Simulation summary

optB88-vdW//rev-vdW-DF2 run on the reaction Ru(cyclo[C(CH2CH2)CHCHCHCH])(EtCp)* → Ru(EtCp)* + cyclo[C(CH2CH2)CHCHCHCH]* on Al/Ru-terminated RuAl(110) (remark: this method puts whole depositions too far uphill; an adsorbate's ring lies on the surface, and has nearly left its metal) finished: surface reaction energy ΔE, each adsorbate in its own cell = -0.63 eV
r2SCAN run on a-In-Zn-O (cation ratio In:Zn = 2:1), O atom (bonded to 1 In and 3 Zn; 3.10 Å from the defect) at an O vacancy holding one H (charge -1; as H on metal; the missing O was bonded to 2 In and 2 Zn; nearest metals Zn at 1.8 Å, In at 1.8 Å, Zn at 2.3 Å, In at 2.3 Å and Zn at 3.3 Å) (remark: not checked against measurements; a learned potential made the glass; the structure isn't a minimum in HSE06; it may ionize in a larger cell; metals trap two of the electrons, and in HSE06 such forms are almost never as stable as charge +1; without the cell's charged background, about 0.2 eV higher per unit of positive charge; with the core hole its sign may differ) finished: O 1s binding energy shift without final-state effects, relative to the O average in the defect-free film = 0.02 eV, O 1s binding energy shift in the initial-state approximation, relative to the same atom without the defect = -0.01 eV
r2SCAN+rVV10//rev-vdW-DF2 run on F-transfer step from adsorbed PtF3 to the Pt(111) surface, PtF3* → PtF2* + F* (remark: this method puts whole depositions too far uphill) finished: surface reaction energy ΔE, each adsorbate in its own cell = 0.26 eV
r2SCAN+rVV10 run on Si(100)-(2×1):H with one H bonded to each Si of every dimer, band of the twist of CH2 bonded to C and N (mixed with the rock of CH3 bonded to C; wag of CH2 bonded to C and N; 6 modes per cell) at the reacting site after the step Si-H* + Hf(NEt2)4 → Si-Hf(NEt2)3* + HNEt2, 1.2 nm² per periodic cell (remark: not checked against measurements; the product may have lower forms) finished: IR intensity per cell with the field normal to the surface = 12 km/mol
r2SCAN run on amorphous InGaZnO_x (In/Ga/Zn molar ratio 5/1/6), O atom (bonded to 1 In and 3 Zn; 3.67 Å from the defect) (the higher in coupling of 2 such) at interstitial H (charge +1; as a hydroxyl; nearest metals Zn at 2.2 Å, In at 2.5 Å, Zn at 2.5 Å, In at 2.5 Å and In at 2.6 Å) (remark: such values missed their lab check; a learned potential made the glass) finished: nuclear quadrupole coupling constant C_Q of ¹⁷O = 1.71 MHz, asymmetry ηQ of the quadrupole coupling tensor = 0.39
r2SCAN run on amorphous InGaZnO_x (In/Ga/Zn molar ratio 4/2/3), In atom (with a share of the trapped electrons; neighbours O at 2.09, 2.10 and 2.15 Å; nearest metal In at 2.88 Å; 1.86 Å from the defect) at an O vacancy with one H 2.8 Å away (charge -1; as H on metal; the missing O was bonded to 3 In; the metals nearest to the vacant site are In at 1.9 Å, In at 2.0 Å, In at 2.5 Å, In at 3.1 Å and In at 3.2 Å) (remark: a learned potential made the glass; metals trap two of the electrons, and in HSE06 such forms are almost never as stable as charge +1) finished: sphere-projected s population difference for the same atom (defective minus defect-free) = 0.11
PBEsol on r2SCAN+rVV10 geometries run on Pca2_1 ZrO2 (010) slab in vacuum (2 cation layers), polarization along c, H2O adsorbed on both sides, 2 per side per 27 Å² surface cell (remark: the same calculation in r2SCAN+rVV10 missed its lab check; the bare film is only metastable) finished: E_ads per H2O on the clean slab (negative if exothermic) = -1.437 eV
RPBE on rescaled r2SCAN geometries run on Ta4N3 (I4/mmm, #139), C_i center, p(CH4) = p(H2) = 1 bar, assuming no compound formation (remark: not checked against measurements; beyond the dilute limit, so only a formal value) finished: log₁₀ solubility of C (C/host atomic ratio) at 400 °C = -0.9, log₁₀ solubility of C (C/host atomic ratio) at 800 °C = 1.3
r2SCAN ΔSCF on r2SCAN+rVV10 geometries run on (0001)-oriented hexagonal La2O3 with a hydroxylated surface carrying 10.0 OH sites per nm², C atom (in C7H11NZr; bonded to H, 2 C and Zr; one of 5 alike) of the adsorbed product of the step O-H* + O-Zr(C5H5)(NMe2)2* → (O)2Zr(C5H5)(NMe2)* + HNMe2 (earlier: ZrCp(NMe2)3 binds at O-H and loses NMe2 as HNMe2), coverage = 0.83/nm2 (remark: not checked against measurements; one of several forms of this termination; the surface is metastable, as it has a lower form; the product may have lower forms; a little less sure, as it converged slowly) finished: ΔEB(C 1s) relative to C(H, 2 C, Zr) in gaseous ZrCp(NMe2)3 = -1.66 eV, final-state (screening) part of the C 1s shift (relative to C bonded to H, 2 C and Zr in gaseous ZrCp(NMe2)3) = -0.73 eV
r2SCAN with half a core hole run on a-In-Ga-O (cation ratio In:Ga = 2:1), O atom (neighbours Ga at 1.86 Å (which has 4 O), In at 2.25 Å (5 O), In at 2.35 Å (6 O), In at 2.41 Å (6 O); 2.4 Å from the defect) at an O vacancy (charge 0; the missing O was bonded to 1 In and 2 Ga; nearest metals Ga at 1.7 Å, Ga at 2.0 Å, In at 2.4 Å, In at 2.9 Å and Ga at 3.7 Å), 1 eV broadening applied, energy calibrant: measured ZnO peak (remark: such values missed their lab check; a learned potential made the glass; it may ionize in a larger cell) finished: O K-edge absorption threshold (taken at a cross-section of 0.25 Mb) = 531.07 eV, intensity-weighted mean energy of the O K-edge absorption (528–548 eV) = 538.35 eV, X-ray absorption peak energy Ep (O K edge, 1st of 3 peaks) = 533.0 eV, E_peak (O K-edge XAS, 2nd of 3 peaks) = 539.8 eV, O K-edge XANES peak position (peak 3 of 3) = 546.8 eV
RPBE run on MgAl2O4 (Fd-3m), spinel structure, in shear on (111) along [-1-12], other stresses relaxed (remark: not checked against measurements; in r2SCAN an instability sets in before the peak) finished: engineering shear strain γm corresponding to the stress maximum = 31.5 %
PBEsol + Kubo-Greenwood run on Cu (Fm-3m, #225), randomly distributed Ar_Cu substitutional defects, c = 2.9/100 per lattice site, no phonons, direction-averaged (remark: the lattice partly rebuilt itself on relaxing; a cell changed shape, which a film might not allow) finished: ρ0 = 14.5 μΩ-cm, ratio of residual resistivity ρ0 to defect content = 5.0 μΩ cm per % of sites
r2SCAN run on Pt2Si (110) surface (I4/mmm, #139), asymmetric Pt/Si-terminated (1×1) slab, 16.7 Å thick, cut across a 1.39 Å interlayer gap and relaxed, top Pt atom of the Pt face finished: outward relaxation relative to the bulk-terminated position = -0.03 Å, magnitude of the lateral shift from the unrelaxed bulk position = 0.00 Å, Bader charge = -0.60 e, minimum Pt-Si distance = 2.387 Å
RPBE//rev-vdW-DF2 run on Al(C2H5) adsorbed on the Al/Cu-terminated (001) surface of η2-CuAl, indexed with b < c < a (remark: the same calculation in rev-vdW-DF2 missed its lab check) finished: formation energy w.r.t. Al(s) + CH4(g) + H2(g) = 1.43 eV
r2SCAN run on Ge substituting for Cu at the (112)[1-10] symmetric tilt grain boundary in θ-CuAl2, substituting on the most open Cu site, one solute atom per 0.83 nm² (remark: not checked against measurements) finished: E_seg vs. substitutional solute in bulk CuAl2 (E_seg < 0: segregation favored) = 0.02 eV
r2SCAN+rVV10 run on OH-terminated α-cristobalite SiO2(101) with 4.9 single Si-OH groups per nm², loss peak (mostly the antisymmetric deformation of CH3 bonded to Si) in the infrared difference spectrum (after less before, reacting groups only, field normal to the surface, 20 cm-1 line width) of the step O-SiMe3* + SiH2Cl2 → O-SiH2Cl* + SiMe3Cl (earlier: SiMe3(NMe2) binds at O-H and loses NMe2 as HNMe2), 1.6 nm² per periodic cell (remark: not checked against measurements; the product may have lower forms) finished: lost infrared intensity, normalised to one cell and quoted for a single line of matching height = 6.3 km/mol